Calculated properties

* amorphous In-Ga-Zn oxide (In:Ga:Zn = 5:1:3), O atom (bonded to 1 In, 1 Ga and 1 Zn at 1.80 to 2.19 Å), defect-free, quenched sample 1: HSE06 on r²SCAN geometries (remark: such values missed their lab check; a learned potential made the glass) ¹⁷O quadrupole coupling constant (C_Q) 5.21 MHz
* melt-quenched amorphous InGaZnO$_4$ (quench rate 270 K/ps), O atom (bonded to 1 In and 2 Ga; 3.48 Å from the defect) at interstitial H (charge -1; as a hydroxyl; nearest metals Zn at 2.4 Å, Ga at 2.4 Å, Ga at 2.5 Å, In at 2.7 Å and Zn at 2.7 Å): r2SCAN meta-GGA (remark: such values missed their lab check; a learned potential made the glass; the structure isn't a minimum in HSE06; it may ionize in a larger cell; metals trap two of the electrons, and in HSE06 such forms are almost never as stable as charge +1) ¹⁷O quadrupole coupling constant (C_Q) 5.59 MHz, EFG tensor asymmetry 0.15
* amorphous In-Ga-Zn-O (In:Ga:Zn = 1:2:1), O atom (bonded to 2 In, 1 Ga and 1 Zn; 3.07 Å from the defect) at an O vacancy (charge +2; the missing O was bonded to 1 Ga and 3 Zn; nearest metals Zn at 2.2 Å, Zn at 2.4 Å, Ga at 2.7 Å, Zn at 2.9 Å and In at 3.5 Å): LAK on r²SCAN geometries (remark: such values missed their lab check; a learned potential made the glass) ¹⁷O quadrupole coupling constant (C_Q) 1.45 MHz
* amorphous In-Zn oxide (In:Zn = 1:5), O atom (bonded to 1 In and 3 Zn; 2.46 Å from the defect) at an O vacancy (charge +2; the missing O was bonded to 2 In and 2 Zn; nearest metals In at 1.8 Å, Zn at 2.2 Å, Zn at 2.5 Å, In at 2.9 Å and Zn at 3.2 Å): HSE06 on r²SCAN geometries (remark: such values missed their lab check; a learned potential made the glass) ¹⁷O quadrupole coupling constant (C_Q) -2.67 MHz
* amorphous In-Ga-Zn-O (In:Ga:Zn = 1:1:4), O atom (bonded to 2 In and 2 Zn; 3.00 Å from the defect) at an O vacancy holding two H (charge +2; as one H on metal and a hydroxyl; the missing O was bonded to 1 In and 3 Zn; nearest metals Zn at 1.9 Å, Zn at 2.0 Å, Zn at 2.4 Å, In at 2.6 Å and Ga at 3.1 Å): r2SCAN meta-GGA (remark: such values missed their lab check; a learned potential made the glass) ¹⁷O quadrupole coupling constant (C_Q) 3.41 MHz, EFG tensor asymmetry 0.45
* amorphous In-Ga-Zn-O (In:Ga:Zn = 1:4:1), O atom (bonded to 3 Ga and 1 Zn; 3.11 Å from the defect) at an O vacancy holding one H (charge -1; as H on metal; the missing O was bonded to 1 In and 2 Ga; nearest metals Ga at 1.7 Å, In at 1.8 Å, Ga at 2.3 Å, Ga at 3.2 Å and Ga at 3.3 Å): r2SCAN meta-GGA (remark: such values missed their lab check; a learned potential made the glass; metals trap two of the electrons, and in HSE06 such forms are almost never as stable as charge +1) ¹⁷O quadrupole coupling constant (C_Q) 2.47 MHz, EFG tensor asymmetry 0.86
* amorphous In-Zn oxide (In:Zn = 1:1), O atom (bonded to 2 In and 2 Zn at 1.97 to 2.16 Å), defect-free, quenched sample 3: r²SCAN with semicore states (remark: such values missed their lab check; a learned potential made the glass) ¹⁷O quadrupole coupling constant (C_Q) -3.26 MHz
* amorphous In-Ga-Zn-O (In:Ga:Zn = 3:1:2), O atom (bonded to 3 In; to 4 In without the defect; 2.20 Å from the defect) at an O vacancy (charge 0; the missing O was bonded to 3 In and 1 Zn; nearest metals Zn at 1.6 Å, In at 1.9 Å, In at 2.5 Å, In at 2.9 Å and In at 3.1 Å): HSE06 on r²SCAN geometries (remark: such values missed their lab check; a learned potential made the glass; it may ionize in a larger cell) ¹⁷O quadrupole coupling constant (C_Q) 4.92 MHz